DFT results

## diamond cubic Si [Fd-3m], $\mathrm{Ge_{Si}}$–$\mathrm{Zn_{Si}}$ complex, charge +1, spin 3/2, about C3v symmetry, nucleus: Si with 4 Si at 2.36 Å, 5.95 Å from the atom with the most spin, mean of 6 alike
PBEsol on HSE06 geometries results
remark: the ground state is unsure; probably depends on the cell's size; sensitive to the k-mesh; the isotropic part lacks core polarization
²⁹Si isotropic hf coupling (A$_{xx}$ + A$_{yy}$ + A$_{zz}$)/3: -2.41 MHz
²⁹Si dipolar hyperfine coupling T (A∥ = a$_{iso}$ + 2T): -1.22 MHz